## IrBiTe (space group Pca21)
optB88-vdW results
hole mass (harmonic mean over directions): 0.265 m_e

## BeMn4Se2Te3 (space group Cm)
DFT (r2SCAN) results
remark: not the ground state
formation energy: -0.65 eV/atom

## Cu2ZnGeSe2S2 (space group C2)
DFT (r2SCAN) results
formation energy: -0.50 eV/atom

## ordered EuSe0.25Te0.75 (space group R-3m)
DFT (r2SCAN) results
remark: without LO-TO splitting
highest zone-center phonon: 138 cm-1

## NbRuP (space group F-43m)
DFT-PBEsol results
remark: doubtful: the gap is so narrow that the bands may be inverted
electron effective mass: 0.27 m_e

## FrCsKLaI6 (space group F-43m)
PBE0 results
volume: 55.3 Å³/atom

## ordered In0.4Al0.6As (space group R-3m)
DFT (r2SCAN) results
density: 5.655 g/cm³
mean distance to the nearest neighbour: 2.674 Å
lattice constant a: 3.841 Å
lattice constant c: 47.25 Å
mean distance from the As site to its 6 nearest neighbours: 2.723 Å

## Hf2Mo (space group Cmcm), in the Ta2Mo lattice
vdW-DF3-opt2 results
density of states within about 0.2 eV of the Fermi level: 1.149 states/eV per atom

## DyRuSi3 (space group I4mm)
DFT-PBEsol results
largest spin moment on one atom: 4.735 μB

## V3MoO6 (space group R3)
DFT-PBEsol results
lowest optical phonon at the zone centre (negative if imaginary): 205.5 cm⁻¹

## ScLuTe3 (space group Cmc2_1)
CAM-B3LYP results
computed band gap: 3.75 eV

## Th2N2Se (space group P-3m1), ε_[1-100] = +1%, uniaxial
DFT (r2SCAN) results
energy relative to the unstrained cell: 0.951 meV/atom
uniaxial stress, positive in tension: 1.498 GPa

## ScNi4Au (space group F-43m)
hybrid DFT (HSE06) results
remark: without LO-TO splitting
highest zone-center phonon: 357 cm-1

## Na2ThBr5Cl (space group Cm)
r2SCAN+D3(BJ)-ATM results
static dielectric constant: 5.0

## Cu5Ge (space group Cmmm), in the Cu5Si lattice
SevenNet-0 (machine-learned potential) results
lowest optical phonon at the zone centre (negative if imaginary): 108.6 cm⁻¹

## Li2GeSe3 (space group Imm2)
DFT-PBEsol results
volume: 23.1 Å³/atom